Crystal; Functional; Ga-Cl distance to the leaving ligand in the reactant [Å]; Total Wiberg-Mayer bond order to the leaving ligand; Relaxed force constant of the bond that breaks [N/m]; Bader charge on the leaving ligand in the reactant [e]; Electronic dissociation energy to unrelaxed fragments [kJ/mol]
the gas-phase reaction GaCpCl2 → GaCpCl + Cl; PBE0-D3(BJ); 2.139; 0.94; 232; -0.59; 421
gas-phase reaction GaCl2Br → GaClBr + Cl; PBE0-D3(BJ); 2.106; 0.99; 266; -0.54; 400